Computed values

- orthorhombic perovskite barium hafnium sulfide: r²SCAN electron effective mass along b 0.25 mₑ, effective mass of electrons along the crystallographic a axis 0.51 mₑ, electron effective mass along c 0.57 mₑ
- BaLu2CoO5 (Pnma): r²SCAN+U electron effective mass along c 6.7 mₑ, effective mass of electrons along the crystallographic a axis 7.1 mₑ, electron effective mass along b 8.7 mₑ